Al3N4Y (Cm), Cr incorporated on the Al sublattice, atomically ordered alloy, substitution at the 2a Wyckoff site, 4 neighbouring N atoms, average site–N distance 1.95 Å | r2SCAN | closest chromium–nitrogen distance, charge state 0 1.88 Å | Cr off-site displacement, q = 0 0.09 Å | closest chromium–nitrogen distance, charge state -1 1.98 Å | Cr off-site displacement, q = -1 0.13 Å
N5Ta3 (Cmcm), interstitial Cr atom | HSE06 | closest chromium–nitrogen distance, charge state +6 1.67 Å | closest chromium–nitrogen distance, charge state +3 2.05 Å | closest chromium–nitrogen distance, charge state +2 2.16 Å | closest chromium–nitrogen distance, charge state +1 2.07 Å
ordered Sc0.125Al0.875N (Cm), Cr incorporated on the Sc sublattice, alloy with ordered site occupancies | HSE06 | closest chromium–nitrogen distance, charge state -2 2.10 Å | Cr off-site displacement, q = -2 0.20 Å
β-Si3N4 (P63/m), interstitial Cr | HSE06 | closest chromium–nitrogen distance, charge state +2 2.32 Å | closest chromium–nitrogen distance, charge state +1 2.34 Å | closest chromium–nitrogen distance, charge state -1 2.34 Å | closest chromium–nitrogen distance, charge state -3 2.06 Å